{"formula": "a free-standing (101) film of 6 cation layers cut from tetragonal (P42/nmc) ZrO2", "case": "indexed on a 3.6 × 3.6 × 5.2 Å cell, bare, doped with 1 La for Zr and 1 F for O per 45 Å² cell, dopants in the second cation layer", "xc": "r2SCAN+rVV10", "remark": "not checked against measurements", "shortest distance from La to F [Å]": 3.30, "mean change in the bond vectors far from the dopants [Å]": 0.03}